DFT results

lone yttrium atom on a free-standing one-layer 1H-MoS2 membrane with one missing S atom in the top face, at the saddle point for penetration through the sheet by r2SCAN+rVV10 → deformation energy of the sheet 7.32 eV
one Re atom on a free-standing pristine MoS2 monolayer with the trigonal prismatic 1H structure, at the saddle point for penetration through the sheet by r2SCAN+rVV10 (remark: the top is a crossing of two electronic states) → deformation energy of the sheet 7.31 eV